First-principles data

HfO2 [Pca21], Br migration by the interstitial mechanism, path: the lowest for long-range travel along one line, charge +1 | hybrid DFT (HSE06) (remark: a rival form or path lies close; not checked against measurements) | migration volume (positive if pressure raises the barrier): -1.8 Å³ | slope of the migration barrier with tensile biaxial strain in the (001) plane: 115 meV/% | slope of the migration barrier with tensile strain under uniaxial stress along [100]: 60 meV/%
cubic Y<sub>2</sub>O<sub>3</sub> [Ia-3], diffusion of Y-site Al via Y vacancies, path: the lowest for long-range travel, charge -3 | DFT-PBEsol (remark: a rival form or path lies close; not checked against measurements) | migration volume (positive if pressure raises the barrier): 7.8 Å³ | slope of the migration barrier with tensile biaxial strain in the (001) plane (minimum over orientations): -163 meV/% | slope of the migration barrier with tensile biaxial strain in the (001) plane (maximum over orientations): 60 meV/% | slope of the migration barrier with tensile strain under uniaxial stress along [110] (minimum over orientations): -90 meV/% | slope of the migration barrier with tensile strain under uniaxial stress along [110] (maximum over orientations): 124 meV/%
rutile GeO<sub>2</sub> [P4<sub>2</sub>/mnm], As<sub>i</sub> migration, path: the lowest for long-range travel along one line, charge +3 | DFT-PBEsol (remark: a rival form or path lies close; not checked against measurements) | migration volume (positive if pressure raises the barrier): 1.4 Å³ | slope of the migration barrier with tensile biaxial strain in the (001) plane: -209 meV/% | slope of the migration barrier with tensile strain under uniaxial stress along [100] (minimum over orientations): -136 meV/% | slope of the migration barrier with tensile strain under uniaxial stress along [100] (maximum over orientations): 33 meV/%
4H-SiC [P63mc], S migration by the interstitial mechanism, path: the lowest for long-range travel within one plane, charge 0 | DFT (r2SCAN) (remark: a rival form or path lies close; not checked against measurements) | migration volume (positive if pressure raises the barrier): 0.8 Å³ | slope of the migration barrier with tensile biaxial strain in the (001) plane: -8 meV/% | slope of the migration barrier with tensile strain under uniaxial stress along [100] (minimum over orientations): -5 meV/% | slope of the migration barrier with tensile strain under uniaxial stress along [100] (maximum over orientations): 2 meV/%
Cu [Fm-3m], Cu vacancy diffusion, path: a nearest-neighbour hop | DFT (r2SCAN) (remark: the same calculation in PBEsol missed its lab check) | migration volume (positive if pressure raises the barrier): 1.7 Å³ | slope of the migration barrier with tensile biaxial strain in the (111) plane (minimum over orientations): -25 meV/% | slope of the migration barrier with tensile biaxial strain in the (111) plane (maximum over orientations): -20 meV/% | slope of the migration barrier with tensile strain under uniaxial stress along [100] (minimum over orientations): -58 meV/% | slope of the migration barrier with tensile strain under uniaxial stress along [100] (maximum over orientations): 25 meV/%
MnP-type NiSi [Pnma], diffusion of Ni-site Cr via Ni vacancies, path: the lowest for long-range travel along one line | DFT (r2SCAN) (remark: a rival form or path lies close; not checked against measurements) | migration volume (positive if pressure raises the barrier): 3.2 Å³ | slope of the migration barrier with tensile biaxial strain in the (001) plane: -197 meV/% | slope of the migration barrier with tensile strain under uniaxial stress along [100]: -140 meV/%
β-Ga<sub>2</sub>O<sub>3</sub> [C2/m], diffusion of O-site F via O vacancies, path: the lowest for long-range travel along one line, charge +3 | DFT-PBEsol (remark: the pair may not be bound; a rival form or path lies close; not checked against measurements) | migration volume (positive if pressure raises the barrier): -3.4 Å³ | slope of the migration barrier with tensile biaxial strain in the (001) plane: 77 meV/% | slope of the migration barrier with tensile strain under uniaxial stress along [100]: 108 meV/%
theta-Al<sub>2</sub>O<sub>3</sub>, Mg<sub>i</sub> migration, path: the lowest for long-range travel along one line, charge +2 | DFT-PBEsol (remark: a rival form or path lies close; not checked against measurements) | migration volume (positive if pressure raises the barrier): 1.7 Å³ | slope of the migration barrier with tensile biaxial strain in the (001) plane: -72 meV/% | slope of the migration barrier with tensile strain under uniaxial stress along [100]: -13 meV/%